First-principles data

Crystal, Space group, System, Functional, Remark, Result
AlBN₂, "Pm, #6", -, rev-vdW-DF2, without LO-TO splitting, highest Γ-point phonon frequency 1388 cm⁻¹
Cs2GeCl5I, I4mm, +1.5% biaxial strain in the (110) plane, GGA-PBEsol, without LO-TO splitting, highest Γ-point phonon frequency 296 cm⁻¹
CsNa2F3, Immm, -, r²SCAN, -, cell volume per atom 17.3 Å^3/atom
AgAlF₆, "R3̄, #148", -, SevenNet-0 (machine-learned potential), -, min. optical phonon freq. at Γ (imag. as negative) 103.2 cm⁻¹
Zn₅S₄Se, "R3m, #160", -, GGA-PBEsol, -, incompressibility 76 GPa
WRu2Ir, Ama2, -, r²SCAN, -, formation energy per atom -0.23 eV per atom
Ti₂TaRh₃, "P4/mmm, #123", -, GGA-PBEsol, without LO-TO splitting, highest Γ-point phonon frequency 283 cm⁻¹
Ga₂AlAs₃, "Pmm2, #25", -, WC, -, "theoretical direct gap Eg,dir 0.830 eV"
LiBa₂CuO₄, "P4/mmm, #123", -, GGA-PBEsol, -, theoretical Eg 0.36 eV
BaGeAs₂O₈, "C2/m, #12", -1% biaxial strain in the (001) plane, SCAN, -, "theoretical direct gap Eg,dir 3.906 eV"
FePO, P21/c, -, r²SCAN, -, "⟨dNN⟩ (O site, 4-fold coordination) 2.003 Å"
BaTiAs₂, "P6₃/mmc, #194", -, MS-PBEl, -, DOS near EF (about ±0.2 eV) 0.242 states/eV per atom
Y6Ge3Se2S, C2/m, "+1.5% biaxial strain in the (001) plane, other dimensions held", GGA-PBEsol, -, DOS near EF (about ±0.4 eV) 0.284 states/eV per atom; energy relative to the unstrained structure 5.402 meV per atom; mean in-plane stress σ∥ (positive = tensile) 2.395 GPa
In₅NP₂As₂, "R3m, #160", -, r²SCAN, without LO-TO splitting, highest Γ-point phonon frequency 509 cm⁻¹
CaZn2H3O3F3, Cm, -, SevenNet-0+D3(BJ) (machine-learned potential), -, formation energy per atom -2.01 eV per atom
MgGeTe₂, "R3̄m, #166", -, GGA-PBEsol, doubtful, low-frequency dielectric constant 82.6